Computed values

Compound, Symmetry, System, Functional, Remark, Result
ordered Hf₀.₅Zr₀.₅O₂, "Cmmm, no. 65", Ta_Hf, DD-RSH-CAM, "spin-orbit coupling matters here, and is left out; less sure for a partly filled d or f shell; the carriers may be the host's own; a charge may not be stable; this method missed its lab check", ε(0/-1) − Ev 5.89 eV; Ec − ε(0/-1) 0.57 eV; ε(-1/-3) − Ev 6.08 eV; Ec − ε(-1/-3) 0.37 eV
Ge, -, "nearest-neighbor Sn_Ge–Hᵢ pair, M_tot = 0 μ_B at q = +1, M_tot = 1 μ_B at q = 0, metastable state at q = +1", HSE, one charge is never the lowest (negative U); the pair isn't bound at some charges; one charge would lose its carrier to a band, ε(+1/0) − Ev -0.09 eV; Ec − ε(+1/0) 0.89 eV